{"formula": "AlCrHfRu", "sg": "F-43m, #216", "case": "(110) slab, 6.6 Å thin film", "xc": "AM05", "largest local magnetic moment (spin contribution) [μB]": 3.201}
{"formula": "Co4Sb2Sc", "sg": "P42/mnm, #136", "case": "(100) slab, 7.3 Å thin film", "xc": "PBEsol", "E_vac − EF [eV]": 4.6}
{"formula": "Co5Cu2Ni", "sg": "Pmm2, #25", "case": "neutral Co-on-Cu antisite (next to 10 Co and 2 Cu), 32-site supercell", "xc": "r2SCAN+rVV10", "electronic density of states near the Fermi level (within about 0.4 eV) [states/eV per atom]": 0.841, "electron spin polarization in an energy window around EF [%]": -66.38, "total spin magnetic moment of the cell [μB]": 41.37, "largest local magnetic moment (spin contribution) [μB]": 1.952}
{"formula": "PtSi2Ti2", "sg": "P4/mbm, #127", "case": "neutral B at an interstitial site, 30-site supercell", "xc": "OFR2", "electronic density of states near the Fermi level (within about 0.4 eV) [states/eV per atom]": 0.528}
{"formula": "GeS2", "sg": "I-42d, #122", "case": "Na replacing Ge, site fraction 1/10", "xc": "PBEsol", "remark": "doubtful", "calculated largest eigenvalue gap in the neighborhood of the Fermi level [eV]": 0.332, "measured": "undoped GeS2 (amorphous): optical gap 3.07 eV"}
{"formula": "C15 Cr2Ti", "case": "Ta replacing Ti, site fraction 1/8", "xc": "AM05", "remark": "doubtful: it includes the strain energy of another functional's geometry", "energy of substitution [eV]": -0.2}
{"formula": "Au2CuTa", "sg": "P4/mmm, #123", "xc": "PET-OMat-S (machine-learned potential)", "V/N [Å3/atom]": 16}
{"formula": "AsCu3SSe3", "sg": "Cm, #8", "case": "Bi replacing As, site fraction 1/4", "xc": "r2SCAN+SOC", "remark": "doubtful: it includes the strain energy of another functional's geometry", "energy of substitution [eV]": 0.1}
{"formula": "In5TaTi6", "sg": "Cmmm, #65", "case": "(010) slab, 13.1 Å thin film", "xc": "r2SCAN", "E_vac − EF [eV]": 4.4}
{"formula": "AuCu3Pd2", "sg": "P4/mmm, #123", "xc": "HSE12s", "calculated VBM–CBM gap [eV]": 0.0}
{"formula": "delafossite CoO2Pd", "case": "Au replacing Co, site fraction 1/7", "xc": "PBEsol+DMFT", "maximum dynamically screened moment of a d shell in the paramagnetic state [μB]": 0.195, "max. instantaneous d moment [μB]": 1.040}
{"formula": "Sr2PdNi3Ge4", "sg": "C222", "case": "Ga substituting for Ge (site 1 of 3), 1 in 12", "xc": "r2SCAN", "energy of substitution [eV]": 0.0}
{"formula": "Nb2PtS8Sn", "sg": "Pm, #6", "case": "ultrathin sheet, 2L", "xc": "HSE06", "calculated VBM–CBM gap [eV]": 0.0}
{"formula": "Sc2AgAl2", "sg": "P4/mbm", "case": "neutral Al interstitial, 30-atom cell", "xc": "mBEEF", "electronic density of states near the Fermi level (within about 0.4 eV) [states/eV per atom]": 0.557}
{"formula": "N3NbTa2", "sg": "P-6, #174", "case": "Bi replacing Ta (3-fold site), site fraction 1/12", "xc": "r2SCAN", "electronic density of states near the Fermi level (within about 0.4 eV) [states/eV per atom]": 0.141}
{"formula": "Al4As4InP", "sg": "Cm, #8", "case": "(010) slab, 8.1 Å thin film", "xc": "HSE06", "calculated VBM–CBM gap [eV]": 1.9}
{"formula": "CuLuO3", "sg": "R-3c, #167", "xc": "PBEsol+DMFT", "maximum dynamically screened moment of a d shell in the paramagnetic state [μB]": 0.128, "max. instantaneous d moment [μB]": 0.951, "mass enhancement m*/m": 1.351}
{"formula": "Hf4MoPd3", "sg": "P4/mmm, #123", "case": "(110) slab, 6.9 Å thin film", "xc": "HSE12s", "remark": "doubtful: it includes the strain energy of another functional's geometry", "E_surf [J m-2]": 1.9}
{"formula": "Ag4Sn", "sg": "I4/m, #87", "xc": "r2SCAN", "electronic density of states near the Fermi level (within about 0.4 eV) [states/eV per atom]": 0.287}
{"formula": "GeSiC", "sg": "I-4m2", "case": "As substituting for Si, 1 in 10", "xc": "optB86b-vdW", "electronic density of states near the Fermi level (within about 0.4 eV) [states/eV per atom]": 0.147}
{"formula": "In4GaTe4Se", "sg": "Imm2", "case": "neutral In-on-Te antisite (site 2 of 4), 30-atom cell, from the pure elements", "xc": "HSE06", "remark": "doubtful: it includes the strain energy of another functional's geometry", "ΔEf [eV]": 0.4}
{"formula": "MgHg4Se5", "sg": "I-4m2", "case": "(100) surface, 4.3 Å film", "xc": "HSE06", "calculated VBM–CBM gap [eV]": 2.1}
{"formula": "Ca2FN", "sg": "Fd-3m, #227", "case": "(001) slab, 4.9 Å thin film", "xc": "r2SCAN+D3(BJ)", "E_surf [J m-2]": 0.8}
{"formula": "Co12P7Zr2", "sg": "P-6, #174", "case": "Te replacing P (site 1 of 3), site fraction 1/14", "xc": "BEEF-vdW", "remark": "doubtful: the average over energy may be far from the value at the Fermi level itself, and can even change the other way", "electron spin polarization in an energy window around EF [%]": -4.24}
{"formula": "CuLaO3", "sg": "Pbcm, #57", "case": "(010) slab, 12.6 Å thin film", "xc": "HISS", "calculated VBM–CBM gap [eV]": 2.7}
{"formula": "AlCrFe2", "sg": "P4/mmm, #123", "case": "(110) slab, 5.9 Å thin film", "xc": "rev-vdW-DF2", "remark": "doubtful: it includes the strain energy of another functional's geometry", "E_surf [J m-2]": 2.7}
{"formula": "C6Hf2Si3W", "sg": "P3m1, #156", "case": "neutral C-on-Si antisite (site 1 of 3), 36-atom supercell, referenced to the pure elements", "xc": "r2SCAN", "ΔEf [eV]": 5.0}
{"formula": "Cd3ZnS2Te2", "sg": "Pmm2", "case": "neutral Te-on-Cd antisite (next to 4 S), 32-atom cell", "xc": "HSE06", "calculated largest eigenvalue gap in the neighborhood of the Fermi level [eV]": 0.883, "calculated energy separation between the highest filled and lowest empty states [eV]": 0.883, "total spin magnetic moment of the cell [μB]": 2, "largest local magnetic moment (spin contribution) [μB]": 0.724}
{"formula": "CaPd4Sn2", "sg": "I4/mcm, #140", "xc": "PET-OMat-S (machine-learned potential)", "elastic constant C44 [GPa]": 33.58, "polycrystalline Poisson's ratio ν (Hill average)": 0.432, "longitudinal acoustic velocity (polycrystalline average) [km/s]": 3.775, "speed of sound (shear waves, polycrystal) [km/s]": 1.302, "elastic Debye temperature θD [K]": 161.9}
{"formula": "Bi2O6SbY6", "sg": "Fmmm, #69", "xc": "r2SCAN", "Sb–neighbour distance averaged over the 20 closest atoms [Å]": 3.739}
{"formula": "AgCuHf2", "sg": "P4mm, #99", "case": "(110) slab, 9.4 Å thin film", "xc": "r2SCAN", "electronic density of states near the Fermi level (within about 0.2 eV) [states/eV per atom]": 0.595}
{"formula": "Cr4NiV5", "sg": "P4/mmm, #123", "case": "(101) slab, 8.5 Å thin film", "xc": "HSE06", "electronic density of states near the Fermi level (within about 0.2 eV) [states/eV per atom]": 0.559}